DFT results

Within r2SCAN meta-GGA, an In atom (bonded to 6 O at 2.08 to 2.62 Å) in a-InGaZnO4 (cooling rate 270 K/ps) (quenched sample no. 2, free of defects) (remark: such values missed their lab check, which had only other elements; a learned potential made the glass) is found to have a ¹¹⁵In quadrupolar coupling constant C_Q of -270 MHz and a quadrupole asymmetry parameter η of 0.33.